Simulation summary

CaAg2GeF8 (Cmmm), neutral F vacancy (3-fold site), 24-atom cell by r2SCAN -> total magnetization of the cell 1 μ_B, maximum local spin moment 0.105 μ_B
AlGaNAs (Cm), neutral Al vacancy (V_Al) (next to 3 N), 36-atom cell, chemical potentials of the pure elements by PBEsol -> formation energy 4.01 eV
Sn4VS3Se7 (P3m1), In on the Sn site (In_Sn) (site 2 of 4), substitution level 1/12 by HSE06+D3(BJ) (remark: doubtful: it includes the strain energy of another functional's geometry) -> ΔE_sub 0.67 eV
Ga3PtBa (I4mm) by PET-MAD-S 1.6 (machine-learned potential) -> volume per atom 21.9 Å3/atom
InAgPdHf (F-43m) by r²SCAN+rVV10 -> ΔE_f -0.43 eV atom⁻¹
benitoite-type BaSi4O9, Mn on the Si site (Mn_Si) (6-fold site), substitution level 1/8 by evGW0@r²SCAN -> calculated maximum bandgap in the neighbourhood of the Fermi energy 6.271 eV, calculated HOMO-LUMO energy gap ΔE_HL 6.271 eV
Ag3CuZn4 (R-3m) by PBEsol -> volume per atom 14.6 Å3/atom
AgLaCaTe3 (P2_1/m) by PBEsol+D3(BJ) -> conduction-band effective mass 0.37 m0
V2NbHfO8 (Cm), Sc on the vanadium site (Sc_V) (6-fold site), substitution level 1/6 by PBEsol -> density of states N(E) averaged over approximately E_F ± 0.4 eV 0.221 states/eV per atom, spin polarization P close to the Fermi level 93.66 %, total magnetization of the cell 7 μ_B, maximum local spin moment 1.233 μ_B
α-Ta2C (P-3m1), Sn substituting for Ta, 1 in 18 by PBEsol -> ΔE_sub 3.29 eV
C15 NbCo2 (Fd-3m) by v2-sregTM -> density of states N(E) averaged over approximately E_F ± 0.4 eV 1.500 states/eV per atom
BiS2 (C2/m) by HSE06+D3 -> cell parameter a 15.76 Å, b-axis lattice constant 4.015 Å, lattice parameter c 11.51 Å, crystal density 6.268 g/cm³, average nearest-neighbor distance ⟨d_NN⟩ 2.408 Å, angle β between the conventional lattice vectors a and c 127.4 deg
AgNCO (R-3), Co substituting for Ag, 16.7% Co by r2SCAN -> total magnetization of the cell 2 μ_B, maximum local spin moment 1.846 μ_B
Mo (Im-3m), Cd substituting for Mo, 1 in 32 by N12 (remark: doubtful) -> density of states N(E) averaged over approximately E_F ± 0.4 eV 0.641 states/eV per atom
CsICl6 (R-3m), (11-20) surface, 10.0 Å film by HSEsol -> EA 4.65 eV
AlInAsSb (Pmmn), neutral antisite Al on the Sb sublattice (Al_Sb), 32-atom supercell by WC -> density of states N(E) averaged over approximately E_F ± 0.4 eV 0.390 states/eV per atom